Task: estimate the vdW-DF-C09 result for CuS₂(10-10) surface (R-3m, No. 166) (thickness t = 8.4 Å) (remark: doubtful: it includes the strain energy of another functional's geometry).
Answer: surface energy per unit area 0.85 J/m2

Q: What does rev-vdW-DF2 give for CuMg₃Pd(100) surface (Cmcm, No. 63) (thickness t = 4.5 Å) (remark: doubtful: it includes the strain energy of another functional's geometry)?
A: The surface energy per unit area is 1.02 J/m2.

Task: estimate the LDA (VWN) result for GeNiV(001) surface (Pnma, No. 62) (thickness t = 10.5 Å) (remark: doubtful: it includes the strain energy of another functional's geometry).
Answer: surface energy per unit area 2.44 J/m2

Q: What does optB88-vdW give for H₆IrNaPb(110) surface (F-43m, No. 216) (thickness t = 7.8 Å) (remark: doubtful: it includes the strain energy of another functional's geometry)?
A: The surface energy per unit area is 0.40 J/m2.

Task: estimate the HSE12 result for GeLa₂S₅(100) surface (Pbam, No. 55) (thickness t = 7.7 Å) (remark: doubtful: it includes the strain energy of another functional's geometry).
Answer: surface energy per unit area 0.37 J/m2

Q: What does r²SCAN give for Co₂NbSb₂Sc(110) surface (Pmn2₁, No. 31) (thickness t = 11.3 Å)?
A: The surface energy per unit area is 2.05 J/m2.

Task: estimate the r2SCAN+rVV10 result for CoGaMo(110) surface (F-43m, No. 216) (thickness t = 7.9 Å).
Answer: surface energy per unit area 2.98 J/m2

Task: estimate the HSE06 result for BBaCuSe₃(100) surface (C2/m, No. 12) (thickness t = 10.3 Å) (remark: doubtful: it includes the strain energy of another functional's geometry).
Answer: surface energy per unit area 0.29 J/m2